Simulation summary

Formula  Symmetry  System  Method  Result
NaZn4As3  R-3m  -  HSE06  calculated smallest direct gap 0.825 eV
chalcopyrite magnesium germanium diphosphide  -  ε_biax = +3% in the (001) plane  HSE12  onset of strong absorption (10 per μm) 3.027 eV; reflectance at 589 nm 26.70 %; refractive index at 589 nm 3.138; extinction coefficient at 589 nm 0.000; refractive index at 193 nm 2.054; extinction coefficient at 193 nm 2.542